DFT results

compound	symmetry	system	theory	remark	result
B on Si's site with added H near the interface of pseudomorphic Si0.75Ge0.25 on Si(001)	-	7.6 Å into the Si0.75Ge0.25 from interface 1	HSE06	one site in one model; the passivant doesn't stay bonded at the defect; not checked against measurements	energy required to remove the H atom to a free neutral atom at fixed defect charge -1 0.33 eV
Mo3Si	Pm-3n, No. 223	self-supporting film (orientation (100), thickness 1.16 nm), 9 atomic layers, both faces Mo/Si-terminated, 300 K, current along the more conductive in-plane <100> axis, by projection on atomic spheres	r2SCAN	-	fraction of the ballistic conductance carried by layer 1 from the top (Mo/Si) 20.3 %; relative contribution of atomic layer 2 from the top (molybdenum) to the ballistic conductance 7.0 %; fraction of the ballistic conductance carried by layer 3 from the top (Mo/Si) 11.7 %; relative contribution of atomic layer 4 from the top (molybdenum) to the ballistic conductance 5.1 %; fraction of the ballistic conductance carried by layer 5 from the top (Mo/Si) 11.9 %
initially bare GaN(10-10), after replacing 2 N by 3 O at 3.0 places per nm²	-	reaction 2 N(surface) + 3/2 O2(g) → 3 O(surface) + N2(g), 0.99 nm² cell	HSE06//r2SCAN+rVV10	not checked against measurements	coverage-averaged reaction energy, 0 → this coverage -8.37 eV
Ni2Al3	P-3m1, No. 164	F_i, under 1 bar each of HF and H2, if no compound forms	PBEsol on rescaled r2SCAN geometries	not checked against measurements	log₁₀ solubility of F (F/host atomic ratio) at 100 °C -9.1; log₁₀ solubility of F (F/host atomic ratio) at 400 °C -6.9; log₁₀ solubility of F (F/host atomic ratio) at 800 °C -5.8
a Si dangling bond (backed by two C and one N) with Al in place of the Si near the interface of nitrided SiO2 on 4H-SiC(11-20)	-	0.7 Å into the 4H-SiC from interface 2	r2SCAN	one site in one model; shallow levels aren't counted	stable charge state across the 4H-SiC band gap 0.00 e
SiH3SiH2 adsorbed on Ni-terminated δ-Ni2Si(100) (axes b < a < c) precovered with 5.7 CO per nm²	-	1.05 nm² cell	rev-vdW-DF2	this method missed its lab check on clean surfaces; the layer rearranges into a higher form than its reference, and a lower one may exist; a bond is so stretched that an adsorbate may be little more than its pieces	E_ads − E_ads(clean surface), positive if weaker 1.29 eV
one Si atom on free-standing graphene with a single C vacancy whose 3 rim atoms are replaced by N	-	-	transition-state theory on HSE06-D3(BJ) on r2SCAN+rVV10 geometries	not checked against measurements; only between two bound sites, not for getting free; leaving the opening costs more; rough, by a factor of ten or more; no tunnelling	log₁₀(k/s⁻¹) for through-sheet barrier crossing from the landing site at 25 °C -40.9; log₁₀(k/s⁻¹) for through-sheet barrier crossing from the landing site at 400 °C -11.1
bare (111)-oriented silver surface	-	ordered monolayer of the amine C8H19N (R-NH2 → RNH2*, R = octyl), 3.97 molecules per nm², 2 per cell	optB88-vdW on rev-vdW-DF2 geometries	not checked against measurements; noisy by about 0.05 eV	substrate workfunction (WF) before SAM deposition 4.80 eV